1. an O vacancy with added 2 H near the interface of Al2O3 on GaN(0001), 1.1 Å into the amorphous Al2O3 from interface 1, the Ga face, (0001), of GaN against Al2O3: r2SCAN (remark: one site in one model; not checked against measurements) binding energy (positive if bound) relative to 2 separate atoms of interstitial H 5.1 Å into the amorphous Al2O3 (Fermi level at the CBM of GaN) 1.19 eV